First-principles data

La<sub>3</sub>Cu<sub>3</sub>Bi<sub>4</sub> (space group I-43d) / r²SCAN / density 9.36 g/cm³ / cohesive energy 4.02 eV/atom
GdAg<sub>9</sub>Au<sub>17</sub> (space group Cm) / r²SCAN / density 15.44 g/cm³ / energy above competing phases 28 meV/atom / cohesive energy 3.40 eV/atom / states at Fermi level 0.31 per eV per atom
CuScHf<sub>3</sub>Ge<sub>4</sub>Se<sub>12</sub> (space group R3m) / r²SCAN+D4 / density 6.07 g/cm³ / energy above competing phases 34 meV/atom
orthorhombic perovskite LaVO<sub>3</sub> / r²SCAN / density 6.56 g/cm³ / energy above competing phases -52 meV/atom / cohesive energy 6.72 eV/atom
Sc<sub>4</sub>Ni<sub>5</sub>Si (space group P4/m) / r²SCAN / density 5.70 g/cm³ / energy above competing phases 148 meV/atom / cohesive energy 4.88 eV/atom / states at Fermi level 0.69 per eV per atom
PtSnSi<sub>22</sub>O<sub>48</sub> (space group C2/m) / r²SCAN0 / density 4.96 g/cm³
RhCuGa2 (space group Fm-3m) / r²SCAN / density 9.45 g/cm³ / energy above competing phases 130 meV/atom / cohesive energy 4.07 eV/atom / states at Fermi level 0.37 per eV per atom
Cr<sub>3</sub>Mn<sub>13</sub>Si<sub>6</sub> (space group P4mm) / r²SCAN / density 6.20 g/cm³ / cohesive energy 3.89 eV/atom / states at Fermi level 0.472 per eV per atom
Mg4PI5 (space group P21/m) / r²SCAN / density 3.97 g/cm³ / energy above competing phases 44 meV/atom / cohesive energy 2.73 eV/atom
ReB<sub>3</sub> (space group P-3m1) / r²SCAN / density 10.80 g/cm³ / energy above competing phases 35 meV/atom / cohesive energy 6.84 eV/atom / states at Fermi level 0.20 per eV per atom
Sr<sub>8</sub>MgFe<sub>4</sub>WO<sub>20</sub> (space group P4/n) / r²SCAN+U / density 5.70 g/cm³ / energy above competing phases 5 meV/atom / states at Fermi level 0.05 per eV per atom
NaB<sub>9</sub>As<sub>2</sub>P<sub>8</sub> (space group C222) / PBEsol / density 3.35 g/cm³ / energy above competing phases 27 meV/atom
LaSn (space group Pnma) / r²SCAN / density 6.63 g/cm³ / energy above competing phases -19 meV/atom / cohesive energy 4.51 eV/atom / states at Fermi level 0.65 per eV per atom
Sr3Al2O3(BO3)2 (space group P-3m1) / r²SCAN / density 4.54 g/cm³ / energy above competing phases 157 meV/atom / cohesive energy 6.17 eV/atom
Ca<sub>3</sub>N<sub>2</sub> (space group P-3m1) / r²SCAN / density 2.87 g/cm³ / energy above competing phases 87 meV/atom / cohesive energy 4.03 eV/atom [measured: Ca3N2 (cubic, Ia-3): density = 2.63 g/cm³ (X-ray)]
TaFeAl (space group Imma) / r²SCAN / density 10.21 g/cm³ / energy above competing phases 1 meV/atom / cohesive energy 5.72 eV/atom / states at Fermi level 0.48 per eV per atom
Rb3SbTe4 (space group Pnma) / r²SCAN+rVV10 / density 4.27 g/cm³ / cohesive energy 2.72 eV/atom
LaFeO<sub>3</sub> perovskite (space group Pnma) / r²SCAN / density 6.64 g/cm³ / energy above competing phases -70 meV/atom / cohesive energy 6.21 eV/atom [measured: density = 6.656 g/cm³ (orthorhombic perovskite, Pbnm setting, X-ray density)]
Mo<sub>16</sub>Ru<sub>19</sub>Ir<sub>18</sub>Zn<sub>27</sub> (space group Amm2) / r²SCAN / density 12.78 g/cm³ / energy above competing phases 41 meV/atom
Pr<sub>2</sub>Co<sub>2</sub>Al (space group C2/c) / r²SCAN / density 6.84 g/cm³ / energy above competing phases 106 meV/atom / states at Fermi level 0.74 per eV per atom
Ta<sub>2</sub>CSe (space group P-3m1) / r²SCAN / density 11.51 g/cm³ / cohesive energy 7.22 eV/atom / states at Fermi level 0.227 per eV per atom
Hf<sub>5</sub>Si<sub>3</sub>B (space group P6<sub>3</sub>/mcm) / r²SCAN / density 10.91 g/cm³ / energy above competing phases 68 meV/atom / cohesive energy 6.59 eV/atom / states at Fermi level 0.57 per eV per atom
Hf<sub>6</sub>NTe<sub>2</sub> (space group P2<sub>1</sub>2<sub>1</sub>2) / r²SCAN / density 11.14 g/cm³ / energy above competing phases 12 meV/atom / cohesive energy 6.12 eV/atom / states at Fermi level 0.43 per eV per atom
Na2SrTeI2 (space group I4/mmm) / r²SCAN+rVV10 / density 4.11 g/cm³ / energy above competing phases 28 meV/atom / cohesive energy 3.23 eV/atom